DFT results

Nb3S4 in P63/m, neutral S vacancy (6-fold site), 28-atom cell, Nb-rich / PBE / defect formation enthalpy ΔH_f: 1.1 eV
Pd3SrO4 in #223, neutral antisite Sr on the Pd sublattice, 32-atom supercell, elemental reference states / PBEsol / defect formation enthalpy ΔH_f: -2.7 eV
TaScGe2Te2 in #99, neutral Te vacancy defect (5-fold site), 24-atom supercell, elemental reference states / PET-OMat-S (machine-learned potential) / defect formation enthalpy ΔH_f: 2.2 eV
NbTiSi4 in #22, neutral antisite Si on the Nb sublattice, 36-atom supercell, elemental reference states / PW91 (remark: doubtful: it includes the strain energy of another functional's geometry) / defect formation enthalpy ΔH_f: 4.5 eV
NbTi2N3 in #71, neutral N vacancy defect (site 1 of 2), 30-atom supercell, elemental reference states / PBE / defect formation enthalpy ΔH_f: 2.1 eV
eta2-AlCu in C2/m, neutral Cu vacancy (site 2 of 3), 30-atom cell, Cu-rich / r2SCAN / defect formation enthalpy ΔH_f: 1.0 eV
KCd4P3 in R-3m, neutral K vacancy, under -3% of biaxial strain in the (0001) plane, 32-atom cell, from the pure elements / PBE (remark: doubtful: it includes the strain energy of another functional's geometry) / defect formation enthalpy ΔH_f: 1.6 eV
NbScB2 in #31, neutral Sc vacancy defect, 32-atom supercell, elemental reference states / PET-MAD-S 1.6 (machine-learned potential) / defect formation enthalpy ΔH_f: 4.0 eV
W2SSeTe2 in #156, neutral Se vacancy defect, 24-atom supercell, elemental reference states / optB88-vdW (remark: doubtful: it includes the strain energy of another functional's geometry) / defect formation enthalpy ΔH_f: 3.1 eV
Pa3Sb4 in I-43d, neutral Pa interstitial, 28-atom cell, Sb-rich / MACE-MPA-0 (machine-learned potential) / defect formation enthalpy ΔH_f: 4.7 eV
Ba2SrTi3O9 in Amm2, neutral Sr-on-Ba antisite (site 1 of 2), 30-atom cell, from the pure elements / PBEsol (remark: doubtful) / defect formation enthalpy ΔH_f: -0.1 eV
beta-Li3Sb, neutral Sb vacancy defect, 32-atom supercell, Sb-rich conditions / PET-OMat-S (machine-learned potential) / defect formation enthalpy ΔH_f: 3.2 eV
Ge2STe in #160, neutral antisite Te on the Ge sublattice (6-fold site), 28-atom supercell, elemental reference states / LDA (remark: doubtful: it includes the strain energy of another functional's geometry) / defect formation enthalpy ΔH_f: 1.2 eV
ScSb3Se2Te4, neutral antisite Se on the Sb sublattice (site 1 of 3) in a sheet, 20-atom supercell, elemental reference states / PBEsol (remark: doubtful: it includes the strain energy of another functional's geometry) / defect formation enthalpy ΔH_f: 1.0 eV
GaAlN2 in Pmc21, neutral Ga vacancy, 32-atom cell, from the pure elements / PW91 (remark: doubtful: it includes the strain energy of another functional's geometry) / defect formation enthalpy ΔH_f: 7.2 eV
CoScLiH5 in #129, neutral antisite Co on the Li sublattice, 32-atom supercell, elemental reference states / revPBE (remark: doubtful: it includes the strain energy of another functional's geometry) / defect formation enthalpy ΔH_f: 2.7 eV
WP in P-6m2, neutral P interstitial, 36-atom cell, P-rich / PBEsol / defect formation enthalpy ΔH_f: 5.4 eV
SiO2 in #5, neutral O vacancy defect (site 5 of 5), 24-atom supercell, O-rich conditions / MACE-MPA-0+D3(BJ) (machine-learned potential) / defect formation enthalpy ΔH_f: 5.7 eV
HfSiC2 in #160, neutral Si vacancy defect, 28-atom supercell, elemental reference states / RPBE (remark: doubtful: it includes the strain energy of another functional's geometry) / defect formation enthalpy ΔH_f: 6.4 eV
Al2GaPAs2 in #156, neutral antisite As on the Al sublattice (next to 3 As and 1 P), 24-atom supercell, elemental reference states / PBEsol / defect formation enthalpy ΔH_f: 2.3 eV
W3Nb2 in #139, neutral W vacancy defect (next to 4 Nb and 4 W), 25-atom supercell, W-rich conditions / PET-OMAD-S (machine-learned potential) / defect formation enthalpy ΔH_f: 3.3 eV
NiPtTi2Si2 in #31, neutral Pt vacancy defect, 24-atom supercell, elemental reference states / r2SCAN / defect formation enthalpy ΔH_f: 3.1 eV
Mo3WTaP5 in #156, neutral Mo vacancy defect (site 1 of 3), 30-atom supercell, elemental reference states / LDA / defect formation enthalpy ΔH_f: 2.6 eV
Ga4C3 in #166, neutral C self-interstitial, 28-atom supercell, C-rich conditions / PBE+D3(BJ) (remark: doubtful: it includes the strain energy of another functional's geometry) / defect formation enthalpy ΔH_f: 4.2 eV